{"formula": "HfRu", "sg": "Cmmm", "case": "neutral Hf vacancy, under -2% of biaxial strain in the (110) plane, 32-atom cell, Ru-rich", "xc": "DFT-PBEsol", "formation enthalpy [eV]": 2.50}
{"formula": "Ruddlesden-Popper Ba2SnO4", "sg": "I4/mmm", "xc": "HSE06@PBE", "calculated minimum direct band gap [eV]": 4.673}